Simulation summary

1. ordered Mg₀.₅Zn₀.₅O in Cmmm, orthorhombic: GGA-PBEsol ΔEf -2.0 eV atom⁻¹
2. Ag₂NiPd in Pmmm, orthorhombic: GGA-PBE ΔEf 0.1 eV atom⁻¹
3. Sn₄TiW in Fdd2, orthorhombic: revTPSS (remark: doubtful: it includes the strain energy of another functional's geometry) ΔEf -0.2 eV atom⁻¹
4. Ge₂Mn₆Si₂Sn₂Y in P6/mmm, hexagonal: GGA-PBEsol (remark: doubtful: it includes the strain energy of another functional's geometry) ΔEf -0.3 eV atom⁻¹
5. HfPdPtSi₂Zr in Pmc2₁, orthorhombic: GGA-PBEsol ΔEf -1.1 eV atom⁻¹
6. chalcopyrite silver indium diselenide in I-42d, tetragonal: optB86b-vdW (remark: doubtful: it includes the strain energy of another functional's geometry) ΔEf -0.3 eV atom⁻¹; vs measured: formation enthalpy = -241.8 kJ/mol
7. ordered InGa₀.₅Al₀.₅O₃ in Cm, monoclinic: GGA-PBE ΔEf -1.9 eV atom⁻¹
8. TiTaGe2Si2 in C2: GGA-PBE (remark: doubtful: it includes the strain energy of another functional's geometry) ΔEf -0.4 eV atom⁻¹
9. Ba₂GeS₂Se₂ in P2₁/m, monoclinic: GGA-PBEsol ΔEf -1.4 eV atom⁻¹
10. AlAs₃GaIn in P3m1, trigonal: GGA-PBEsol ΔEf -0.3 eV atom⁻¹
11. HgPb₂S₄Sn in P2/m, monoclinic: GGA-PBEsol ΔEf -0.4 eV atom⁻¹
12. Hf2Ta3Nb3C8 in Cm: PET-OMat-S (machine-learned potential) ΔEf -0.7 eV atom⁻¹
13. Ge2Hf3SiN8 in Pm: GGA-PBE (remark: doubtful: it includes the strain energy of another functional's geometry) ΔEf -0.9 eV atom⁻¹
14. Cd2GeSiO6 in R3: rSCAN (remark: doubtful: it includes the strain energy of another functional's geometry) ΔEf -1.9 eV atom⁻¹
15. B32 CdLi: PET-OMat-S (machine-learned potential) ΔEf -0.3 eV atom⁻¹
16. Mn3Zn2Al in P4/mmm: GGA-PBE ΔEf -0.1 eV atom⁻¹
17. In3Cu5O4 in P2: SevenNet-0 (machine-learned potential) ΔEf -0.5 eV atom⁻¹
18. SbSnTa₆ in Pm-3, cubic: GGA-PBE ΔEf -0.1 eV atom⁻¹
19. InGaN2 in R-3m: GGA-PBEsol (remark: doubtful: it includes the strain energy of another functional's geometry) ΔEf -0.1 eV atom⁻¹
20. ordered PtGe₀.₅Si₀.₅ in Pmma, orthorhombic: PET-MAD-S 1.6 (machine-learned potential) ΔEf -0.4 eV atom⁻¹
21. B11 AgZr in P4/nmm, tetragonal: LDA (remark: doubtful: it includes the strain energy of another functional's geometry) ΔEf -0.2 eV atom⁻¹
22. N₂O₃Rb₂Se₃ in Pm, monoclinic: GGA-PBEsol ΔEf -0.5 eV atom⁻¹
23. ordered In₀.₅Al₀.₅P₀.₅Sb₀.₅ in Pm, monoclinic: GGA-PBE (remark: doubtful: it includes the strain energy of another functional's geometry) ΔEf -0.2 eV atom⁻¹
24. Al₂InP₃ in P3m1, trigonal: r²SCAN (remark: doubtful: it includes the strain energy of another functional's geometry) ΔEf 0.1 eV atom⁻¹
25. AlIn₂N₆Sc₃ in Cm, monoclinic: SevenNet-0 (machine-learned potential) ΔEf -1.0 eV atom⁻¹
26. C₂Hf₃N₃Nb₂ in Imm2, orthorhombic: r²SCAN ΔEf -1.4 eV atom⁻¹
27. Heusler Ru₂SnTi in Fm-3m, cubic: r²SCAN ΔEf -0.7 eV atom⁻¹
28. Cu₂SSnTe₃Zn in P1, triclinic: GGA-PBEsol ΔEf -0.2 eV atom⁻¹
29. AuIPTe in Pmc2₁, orthorhombic: r²SCAN (remark: doubtful: it includes the strain energy of another functional's geometry) ΔEf 0.0 eV atom⁻¹
30. WP in P-6m2: MACE-MPA-0 (machine-learned potential) ΔEf -0.3 eV atom⁻¹
31. CoPW in Pnma, orthorhombic: GGA-PBEsol ΔEf -0.6 eV atom⁻¹
32. ordered Sn₀.₅Ge₀.₅Sb₂Te₄ in C2/m, monoclinic: LDA (remark: doubtful: it includes the strain energy of another functional's geometry) ΔEf -0.1 eV atom⁻¹